DFT results

HSE06-D3(BJ)//r2SCAN+rVV10 gives bis(cyclopentadienyl)ruthenium adsorbed on a full inhibitor layer of trimethoxy(propyl)silane (bound by Si(nPr)(OMe)3 + H* → SiC5H13O2* + CH4O; 2.8 per nm²), less one molecule per cell, on amorphous SiO2 with 4.1 OH per 100 Å² of surface (simulation cell cross-section 1.45 nm²) (remark: not checked against measurements; one patch of a glass that a learned potential made; the slab has a lower form) an adsorption energy for molecular (undissociated) adsorption, negative if favorable of -0.75 eV.
rev-vdW-DF2//r2SCAN+rVV10 predicts that RuO4 adsorbed on a full inhibitor layer of trichloro(propyl)silane (bound by Si(nPr)Cl3 → SiC3H7Cl* + 2 Cl*; 1.3 per nm²), less one molecule per cell, on clean Ru(0001) surface (simulation cell cross-section 1.57 nm²) (remark: not checked against measurements) has an adsorption energy for molecular (undissociated) adsorption, negative if favorable of -4.19 eV.
optB88-vdW//r2SCAN+rVV10 gives MoO2Cl2 adsorbed on a full inhibitor layer of phenol (bound by phenol → C6H5O* + H*; 1.7 per nm²), less one molecule per cell, on NH2/NH-terminated amorphous Si3N4 (4.3 NH2/nm², 4.3 NH/nm²) (simulation cell cross-section 1.16 nm²) (remark: not checked against measurements; one patch of a glass that a learned potential made; the slab has a lower form) an adsorption energy for molecular (undissociated) adsorption, negative if favorable of -1.48 eV.
rev-vdW-DF2//r2SCAN+rVV10 gives bis(tert-butylimido)bis(dimethylamido)molybdenum adsorbed on a full inhibitor layer of trimethoxy(propyl)silane (bound by Si(nPr)(OMe)3 → SiC5H13O2* + CH3O*; 1.7 per nm²), less one molecule per cell, on pristine (100) surface of TiN (simulation cell cross-section 1.78 nm²) (remark: not checked against measurements) an adsorption energy for molecular (undissociated) adsorption, negative if favorable of -0.38 eV.
r2SCAN+rVV10 predicts that MoOCl4 adsorbed on a full inhibitor layer of pyridine (bound by pyridine → C5H4N* + ½ H2; 4.7 per nm²) on clean W(110) surface (simulation cell cross-section 1.48 nm²) (remark: not checked against measurements; the adsorbed precursor is ionized, so this holds only at about one per cell) has an adsorption energy for molecular (undissociated) adsorption, negative if favorable of -2.57 eV.
HSE06-D3(BJ)//r2SCAN+rVV10 predicts that tetrakis(ethylmethylamido)hafnium adsorbed on a full inhibitor layer of acetylacetone (enol) (bound by Hacac + OH* → C5H7O2* + H2O; 3.3 per nm²), less one molecule per cell, on amorphous HfO2 with 6.7 OH per 100 Å² of surface (simulation cell cross-section 1.19 nm²) (remark: not checked against measurements; crowded by its periodic images; one patch of a glass that a learned potential made) has an adsorption energy for molecular (undissociated) adsorption, negative if favorable of -1.03 eV.
r2SCAN+rVV10 predicts that MoO2Cl2 adsorbed on a full inhibitor layer of tris(dimethylamino)(methyl)silane (bound by SiMe(NMe2)3 + H* → SiC5H15N2* + C2H7N; 1.8 per nm²), less one molecule per cell, on amorphous Al2O3 with 7.2 OH per 100 Å² of surface (simulation cell cross-section 1.11 nm²) (remark: not checked against measurements; one patch of a glass that a learned potential made; the slab has a lower form) has an adsorption energy for molecular (undissociated) adsorption, negative if favorable of -1.53 eV.